At the r2SCAN level, the Σ = 5 (310) symmetric tilt boundary about [001] in fcc copper decorated with substitutional manganese (GB doped with 1 Mn per 0.20 nm², tension along z (GB normal) at 0 K, εxx = εyy = 0, 40-site bicrystal, min. width 3.6 Å, inter-GB distance 12 Å, εzz referred to the undoped bicrystal length, σzz > 0 for tension) (remark: not fully relaxed) shows a σnn(ε = 18.75%) of 13.1 GPa, a σnn(ε = 19.5%) of 12.8 GPa and a σnn(ε = 21%) of 12.7 GPa.